First-principles data

gaseous SbH2(SMe)⁺ (doublet, cation of: dihydrido(methanethiolato)antimony) was studied in ωB97X-D3(BJ), where its centre-to-ligand Sb–H distance equals 1.690 Å, its Sb–S interatomic distance equals 2.418 Å, its H–Sb–H valence angle equals 97 degrees, its narrowest H–Sb–S angle equals 91 degrees and its largest hydrogen–antimony–sulfur bond angle equals 92 degrees.

Within ωB97X-D3(BJ), gaseous SbH2 (name: antimony dihydride) is found to have a centre-to-ligand Sb–H distance of 1.703 Å and a H–Sb–H valence angle of 91 degrees.